DFT results

compound & case & theory & remark & solution energy (taking up rock-salt BaO and giving off monoclinic HfO2) [eV per Ba] & magnitude of the change on doping in the vacuum-level step [eV] \\
\hline
Pca2_1 HfO$_{2}$ (100) slab in vacuum (6 cation layers) & polar axis c, 1×2 cell, bare, 1 Ba for Hf and 1 O vacancy per 51 Å² cell, dopants in the middle layers & r2SCAN+rVV10 & not checked against measurements & 1.759 & 0.94 \\